Simulation summary

compound, space group, theory, result
HfRe, "Pm-3m, #221", PBEsol, ρ 17.79 g/cc; DOS(E_F) 0.62 per eV per atom
potassium hexafluoroarsenate(V) (KAsF₆), "R-3, #148", r2SCAN+rVV10, ρ 3.59 g/cc; formation energy with respect to competing phases -254 meV atom⁻¹; cohesive energy per atom 3.85 eV per atom
YPd₃H, "Pm-3m, #221", r²SCAN, ρ 9.58 g/cc; formation energy with respect to competing phases 62 meV atom⁻¹; cohesive energy per atom 4.45 eV per atom; DOS(E_F) 0.24 per eV per atom
ZrSiS₄, "C2/m, #12", vdW-DF-cx, ρ 3.03 g/cc; formation energy with respect to competing phases 61 meV atom⁻¹
NaSrPt₂H₆, "P4/mmm, #123", r²SCAN, ρ 8.16 g/cc; formation energy with respect to competing phases 60 meV atom⁻¹; cohesive energy per atom 3.32 eV per atom; DOS(E_F) 0.12 per eV per atom
SrMg₂F₆, "P-31m, #162", r²SCAN, ρ 3.39 g/cc; formation energy with respect to competing phases 21 meV atom⁻¹; cohesive energy per atom 5.11 eV per atom
LiNb2S4, P-3m1, r²SCAN, ρ 4.29 g/cc; formation energy with respect to competing phases 29 meV atom⁻¹; cohesive energy per atom 5.14 eV per atom; DOS(E_F) 0.40 per eV per atom
NaYI₃, "P-6c2, #188", r2SCAN+rVV10, ρ 4.56 g/cc; formation energy with respect to competing phases 94 meV atom⁻¹; cohesive energy per atom 3.36 eV per atom; DOS(E_F) 0.34 per eV per atom